Calculated properties

Ca3La3Pb2 in R-3m, neutral Pb vacancy (site 2 of 2), 32-atom cell, from the pure elements by PET-OMat-S (machine-learned potential) -> formation enthalpy 2.59 eV
monoclinic CuP2 in #14, neutral Vac_P center (5-fold site), 24-atom cell, P-rich by RPBE (remark: doubtful: it includes the strain energy of another functional's geometry) -> formation enthalpy 1.75 eV
monoclinic Ti4IrNi3Si4 in #6, neutral Ir_Ni center (site 3 of 3), 24-atom cell, from the pure elements by r2SCAN meta-GGA -> formation enthalpy -0.41 eV
monoclinic AuCu3Sn4 in #5, neutral Vac_Cu center (site 2 of 3), 32-atom cell, from the pure elements by r2SCAN meta-GGA (remark: doubtful: it includes the strain energy of another functional's geometry) -> formation enthalpy 0.29 eV